Computed values

Calculations on La3 Rb4 S8 Tl1 (space group R-3m) with r2SCAN+rVV10 yield an effective hole mass parallel to the ab plane of 1.6 m_e and a hole eff. mass (c direction) of 4.9 m_e.
Calculations on Hf15 O32 Si1 (space group P1) with r²SCAN yield a hole effective mass along a direction 10° from [110] of 3.5 m_e, a hole effective mass along a direction 11° from [1−10] of 4.1 m_e and an effective mass of holes at 2° to the ab-plane normal of 28 m_e.